Task: estimate the DD-RSH-CAM result for monoclinic SrPb5Te6 in C2/m, monoclinic (+4.5% biaxial strain in the (010) plane).
Answer: calculated band gap 1.35 eV

Task: estimate the HSE result for orthorhombic Cs4Au2PBi in Amm2, orthorhombic.
Answer: calculated band gap 1.59 eV

Task: estimate the GW (G₀W₀@r2SCAN) result for hexagonal La2O3 in P-3m1, trigonal (+3.6% shear strain between [0001] and [11-20]).
Answer: calculated band gap 5.62 eV
In experiments on unstrained La2O3 (P-3m1), the band gap is 5.4 eV.

Task: estimate the r2SCAN+rVV10 result for rhombohedral ordered GaSe0.5S0.5 in R3m, rhombohedral.
Answer: calculated band gap 1.59 eV